Calculated properties

HSE run on cobaltous chloride, isolated sheet finished: largest on-site spin moment = 2.648 μB
GGA-PBEsol run on H3SnV in Cmcm finished: theoretical Eg = 0.00 eV
PET-OMAD-S (machine-learned potential) run on TaP in I41md, +1.12% shear strain between [100] and [001] finished: strain-induced change in total energy = 0.623 meV per atom, shearing stress (τ) = 1.166 GPa
r²SCAN run on MnO3Tl2 in Pnma finished: magnetic moment = 0.50 μB/atom